First-principles data

Compound, Space group, System, Method, Acceptor energy level E_A measured from the top of the valence band [eV], "Deepest defect transition level, from the nearer of the VBM and CBM [eV]"
ordered Cd0.25Zn0.75Se, #215, Zn-site Cu (CuZn), "r²SCAN, against HSE06's band edges", 0.81, 0.81